Calculated properties

beta-Ga2O3 (C2/m), Cl on O's site next to Zn on Ga's site, charge +1, spin 1/2, on the Ga site with 4 O at a mean 1.84 Å and the O site with 3 Ga at a mean 1.91 Å, about C1 symmetry, nucleus: Ga with 4 O at 1.81 to 1.89 Å, 3.26 Å from the atom with the most spin
functional: r²SCAN on HSE06 geometries
remark: the sign means little, as η is near 1
⁶⁹Ga nuclear quadrupole coupling eQV_zz/h: -24.9 MHz

bare CoSi2(111), ending in a Si-Co-Si trilayer, ordered monolayer of the amine C12H27N (R-NH2 → RNH2*, R = dodecyl), Γ = 3.28 molecules nm⁻², 2/cell
functional: optB88-vdW on rev-vdW-DF2 geometries
remark: not checked against measurements; noisy by about 0.05 eV
work function of the unfunctionalized surface: 5.32 eV

bare Mo(110), band of the symmetric C-H stretch of CH3 bonded to N (one mode per cell) at the reacting site after the step SiMe3(NMe2) → SiMe3* + NMe2*, 1.1 nm² cell
functional: PBEsol
remark: the product may have lower forms
mean internuclear distance r of the bonds taking part in the stretch: 1.118 Å

O vacancy near the interface of HfO2/SiO2 on the (001) surface of Si, 2.8 Å into the amorphous HfO2 from interface 3, the second interface of SiO2 with HfO2, at a site bonded to 4 Hf, Fermi level at the VBM of Si, against O2 molecules
functional: HSE06
remark: one site in one model; the defect moves or rebonds away from this site; a lower structure may be missing; not checked against measurements
ΔEf, charge state +2: 4.75 eV

β-Si3N4(0001) with surface densities of 6.0 nm⁻² for NH2 and 6.0 nm⁻² for NH, band of the bend of NH bonded to two Si (the highest in wavenumber of 4 such; one mode per cell) at the reacting site after the step N-H* + SiCl4 → N-SiCl3* + HCl, A_cell = 1.5 nm²
functional: PBEsol
remark: not checked against measurements; the product may have lower forms
infrared intensity per cell for polarization perpendicular to the surface: 120 km/mol

amorphous SiO2 with a surface OH density of 4.1 nm⁻², reaction O-H* + O-BF2* → (O)2BF* + HF (later ligand exchange; following O-H* + BF3 → O-BF2* + HF; the grafted B is bonded to one O and one OH of the surface), lateral cell size 1.45 nm²
functional: transition-state theory on RPBE//r²SCAN+rVV10
remark: r2SCAN+rVV10 missed its lab check on barriers; one patch of a glass that a learned potential made
log10 of the barrier-crossing rate constant (k in s⁻¹) at 100 °C: -2.4
log10 of the barrier-crossing rate constant (k in s⁻¹) at 200 °C: 0.7
log10 of the barrier-crossing rate constant (k in s⁻¹) at 300 °C: 2.7
log10 of the barrier-crossing rate constant (k in s⁻¹) at 400 °C: 4.2

the reaction CH3CHC* → CH2CHC* + H* on Si/Ti-terminated Ti5Si3(0001)
functional: rev-vdW-DF2
remark: this method missed its lab check; the program warned about an electronic state; the barrier may be too low, as DFT didn't follow the whole path
energy barrier for the surface reaction from the adsorbed initial state: 0.66 eV

GaSb (F-43m), recoiling Ga atom, bonded to 4 Sb, 144-atom cell at 0 K, kicked about 3° off [111], 3° from pointing at a bonded neighbour, on a line that passes 0.1 Å from the Sb atom 2.6 Å ahead
functional: r²SCAN molecular dynamics
remark: the pseudopotentials are a few % off in the closest collision
maximum kinetic energy of any atom other than the PKA at a recoil energy of 13.1 eV: 9.4 eV
maximum kinetic energy of any atom other than the PKA at a recoil energy of 14.3 eV: 10.4 eV

alpha-Al2O3 (#167), zirconium–hydrogen complex (Zr_Al–H_i), charge -1, spin 1/2, about C1 symmetry, nucleus: O with 4 Al at 1.85 to 1.99 Å, 3.21 Å from the atom with the most spin
functional: DD-PBE0 on HSE06 geometries
isotropic ¹⁷O hyperfine constant A_iso: -6.68 MHz
uniaxial hyperfine constant b of the oxygen-17 nucleus (A∥ = a + 2b): -0.94 MHz
¹⁷O nuclear quadrupole coupling e²Qq/h: 2.35 MHz
Voronoi atomic spin population ρ: 0.013 electrons

amorphous Ga-Zn oxide (Ga:Zn = 2:1), O atom (bonded to 1 Ga and 2 Zn at 1.81 to 1.89 Å), defect-free, quenched sample 6
functional: r²SCAN with semicore states
remark: such values missed their lab check; a learned potential made the glass
electric quadrupole coupling constant C_Q of the O-17 nucleus: 3.81 MHz

reaction Co(tmeda)Cl2(g) + HCHO(g) → Co(s) + CH3N(CH3)CHCHN(CH3)CH3(g) + CO(g) + H2(g) + 2 HCl(g), tmeda: tetramethylethylenediamine
functional: ωB97M(2) with measured sublimation enthalpies
remark: the same calculation in ωB97M-V missed its lab check
reaction enthalpy at 298 K: 2.61 eV

O2Ti (#136), rutile-type lattice, shear plane (110), shear direction [001], with relaxation of all other stresses
functional: r²SCAN
remark: this method missed its lab check; in r2SCAN an instability sets in before the peak
theoretical shear strength at the first true-stress peak: 23.2 GPa
τ_ideal/G: 0.181

RC for the gas-phase protolysis MoOF4 + (CH3)3CNH2 → MoO((CH3)3CNH)F3 + HF, singlet state
functional: ωB97X-D3(BJ)
Mo-F internuclear distance for the bond broken in going from reactants to products: 1.85 Å
Mo–F Mayer BO (bond cleaved in the reaction): 0.90
H-N internuclear distance for the bond broken in going from reactants to products: 1.02 Å
H–N Mayer BO (bond cleaved in the reaction): 0.96
Mo–N separation for the bond created by the reaction: 2.42 Å
Mo-N Mayer bond order (bond formed by the reaction): 0.36

protolytic elimination of HCl from WO2Cl2 + H2O2 to form WO2(OOH)Cl in the gas phase
functional: ωB97M-V//ωB97X-D3(BJ)
remark: this method missed its lab check on transition metals' reaction enthalpies
ΔH of reaction at 298 K: 7.3 kJ mol⁻¹
reaction free energy ΔG at 100 °C and 1 bar: 13.3 kJ mol⁻¹
reaction free energy ΔG at 200 °C and 1 bar: 14.8 kJ mol⁻¹
reaction free energy ΔG at 300 °C and 1 bar: 16.1 kJ mol⁻¹
reaction free energy ΔG at 400 °C and 1 bar: 17.3 kJ mol⁻¹

OH-terminated 4H-SiC(0001) (one OH per surface Si atom), C atom (in C8H26N4Zr; bonded to 3 H and N; one of 8 alike) of reacted Zr(NMe2)4 (turned into C8H26N4Zr (with H2 from the slab, on O)), surface coverage 1.02 nm⁻²
functional: PBEsol ΔSCF on r²SCAN+rVV10 geometries
remark: not checked against measurements; an idealized termination; other products may be lower
ΔBE C 1s vs. isolated Zr(NMe2)4 molecule (C bonded to 3 H and N, 8-atom average): -0.59 eV

monoclinic HfO2 (#14), magnesium–tantalum complex (Mg_Hf–Ta_Hf), charge -2, spin 1/2, about C1 symmetry, nucleus: Mg with 6 O at 2.04 to 2.26 Å, part of the defect, 3.15 Å from the atom with the most spin
functional: PBEsol on HSE06 geometries
remark: the isotropic part lacks core polarization
isotropic HFCC of magnesium-25: -0.84 MHz
²⁵Mg axial hyperfine parameter b (A∥ = a + 2b): -0.12 MHz